Calculated properties

dissociative ionization of gas-phase AlF2Cl by electron impact to give AlF2⁺ + Cl + 2e⁻
functional: PBE0-D3(BJ)//ωB97X-D3(BJ)
remark: not checked against measurements
thermochemical onset at 0 K: 13.64 eV

α-cristobalite SiO2(101) with 4.9 single silanols per nm², etch step (*O)2(*S)SiF + HCl(g) → (*O)2SiClF + *SH (HCl breaking the Si-S back bond; S in place of one of the site's O neighbours), 1.63 nm² cell
functional: transition-state theory on HSE06-D3(BJ)//r2SCAN+rVV10 with a CCSD(T) cluster correction
remark: r2SCAN+rVV10 missed its lab check on barriers
log10 of the reaction rate per free site in s⁻¹ from the gas phase at 1 Torr and 25 °C: -18.4
log10 of the reaction rate per free site in s⁻¹ from the gas phase at 1 Torr and 250 °C: -9.3
log10 of the reaction rate per free site in s⁻¹ from the gas phase at 1 Torr and 600 °C: -4.4
log₁₀ of the surface reaction rate constant k (s⁻¹) from the adsorbed state at 25 °C: -13.5
log₁₀ of the surface reaction rate constant k (s⁻¹) from the adsorbed state at 250 °C: -2.7
log₁₀ of the surface reaction rate constant k (s⁻¹) from the adsorbed state at 600 °C: 3.1